First-principles data

InScCaO₄ (space group Cmc2₁, no. 36) by PBE0-1/3 => ΔH_mix relative to CaSc₂O₄ (Cmcm) and CaIn₂O₄ (Cmcm) 13.11 meV atom⁻¹